DFT results

GGA-PBEsol predicts that intermetallic CuNbMo14 [Cmmm] (P = 2 GPa) has an atomic volume of 15 Å3/atom.

MACE-MPA-0 (machine-learned potential) gives AuInO2 (gold indium oxide) [R-3m] (remark: without LO-TO splitting) a highest Γ-point phonon frequency of 532 cm-1.

BEEF-vdW gives intermetallic Rh4Co5Ni [P-6m2] (remark: doubtful: it includes the strain energy of another functional's geometry) an enthalpy of formation of 0.1 eV per atom.

v2-sregTM predicts that CrW2CN2 [I4/mmm] has a DOS within ~0.2 eV of E_F of 0.606 states/eV per atom.

r2SCAN+D3(BJ) predicts that BiTe2I4 [P-1] has a calculated minimum direct band gap of 0.836 eV.

SOGGA gives Sr3Li2Zn2Sb4 (strontium lithium zinc antimonide) [P-3m1] an atomic volume of 27 Å3/atom.

HSEsol predicts that Ru2Al3 [I4/mmm] (+1.5% uniaxial strain along [100]) has a calculated E_gap of 0.0 eV.

PET-MAD-S 1.6 (machine-learned potential) gives Ba2Pt2Pd2P3 (barium platinum palladium phosphide) [I-4m2] an enthalpy of formation of -1.0 eV per atom.

rVV10 predicts that W5Se2 (tungsten selenide) [I4/mmm] has a single-crystal elastic constant C33 of 103.9 GPa, a single-crystal elastic constant C44 of 7.70 GPa and a Hill-averaged Poisson ratio of 0.324.

r²SCAN predicts that Mg3HfTi2Ni6 [Cmmm] has an enthalpy of formation of -0.3 eV per atom.

DFT-LDA gives Sc4SiGe3 [Cm] (Cm atomic arrangement) a DOS within ~0.4 eV of E_F of 0.536 states/eV per atom.

GGA-PBEsol predicts that Ge2ZrTiO6 [Pm] has an enthalpy of formation of -2.4 eV per atom.